Within r2SCAN+D3(BJ)-ATM, the neutral point defect In_i in monoclinic InGa6AlN8 in No. 6 (32 atoms per supercell) is found to have a theoretical widest gap near the Fermi level of 1.077 eV and a theoretical gap between filled and empty levels of 0.000 eV.